First-principles data

| formula | case | theory | remark | interatomic distance from the attacked Si center to the leaving-group O [angstrom] | r(Si_attacked–O_molecule) [angstrom] | d(O_molecule–H_transferred) [angstrom] | distance between the leaving-group oxygen and the transferring hydrogen [angstrom] |
|---|---|---|---|---|---|---|---|
| amorphous SiO2 | reaction Si-O + CH3OH → Si-OCH3 + H-O of one molecule with one Si-O bond, at one 1.62 Å bond picked as typical, with the attacked Si bonded to 4 O, and the leaving O to 2 Si at an angle of 142° to the bond, with the molecule beside it, before it reacts | r2SCAN+rVV10 | a learned potential made the glass | 1.61 | 3.68 | 0.97 | 3.59 |